Computed values

Within r²SCAN+U, Mg2CoV2O8 (space group Cmce) (remark: the magnetic order is undecided) is found to have a net moment of 0.23 μB/atom.
Li4ZnTeO6 (space group C2) was studied in r²SCAN, where its net moment equals 0.00 μB/atom.
Within HSE, Ti8O13 (space group R-3) is found to have a net moment of 0.29 μB/atom.
YPt2Zn4 (space group P42/mnm) was studied in r²SCAN, where its net moment equals 0.00 μB/atom.
Within HSE06+D3, Rb2AgPS4 (space group P-1) is found to have a net moment of 0.00 μB/atom.
Within r²SCAN+rVV10, SnTe (space group Pnma) is found to have a net moment of 0.00 μB/atom.
Within r²SCAN, cubic AlAs is found to have a net moment of 0.00 μB/atom.
Within r²SCAN, Cr2Ru (space group Fd-3m) (remark: the magnetic order is undecided) is found to have a net moment of 0.00 μB/atom.